Computed values

r²SCAN+rVV10 gives a single Pt atom adsorbed on monolayer 1T-PtS2 a nearest S neighbor distance in the transition-state geometry of the most favorable hop of 2.31 Å, an adatom height at the transition state of the easiest hop, relative to the clean surface's outermost atom of 1.29 Å, a net Bader charge at the saddle point of the lowest-energy hopping path of 0.14 e and an abs(μ_spin) on the adatom (Hirshfeld, easiest-hop saddle) of 0.00 μB.
r²SCAN+rVV10 gives a single Zr adatom on monolayer 1T-SnS2 (remark: may depend on the cell and k-mesh) a shortest adatom–S bond length at the global-minimum site of 2.40 Å, a vertical distance above the outermost atom of the clean surface, at the minimum-energy site of 0.73 Å, a Bader partial charge at the energetically preferred site of 1.80 e and an adatom local spin magnetic moment, magnitude, by Hirshfeld analysis at the energetically most favorable site of 0.10 μB.
r²SCAN+rVV10 gives a single Cr adatom on monolayer WS2 a nearest S neighbor distance in the transition-state geometry of the most favorable hop of 2.52 Å, an adatom height at the transition state of the easiest hop, relative to the clean surface's outermost atom of 1.96 Å, a net Bader charge at the saddle point of the lowest-energy hopping path of 0.49 e and an abs(μ_spin) on the adatom (Hirshfeld, easiest-hop saddle) of 5.10 μB.
r²SCAN+rVV10 predicts that a single Ni adatom on 3%-biaxially-tensile-strained monolayer MoS2 has a nearest S neighbor distance in the transition-state geometry of the most favorable hop of 2.02 Å, an adatom height at the transition state of the easiest hop, relative to the clean surface's outermost atom of 0.99 Å, a net Bader charge at the saddle point of the lowest-energy hopping path of 0.40 e and an abs(μ_spin) on the adatom (Hirshfeld, easiest-hop saddle) of 0.00 μB.
r²SCAN+rVV10 predicts that a single S atom adsorbed on monolayer 1T-HfS2 has a shortest adatom–S bond length at the global-minimum site of 2.08 Å, a vertical distance above the outermost atom of the clean surface, at the minimum-energy site of 0.65 Å, a Bader partial charge at the energetically preferred site of -0.55 e and an adatom local spin magnetic moment, magnitude, by Hirshfeld analysis at the energetically most favorable site of 0.00 μB.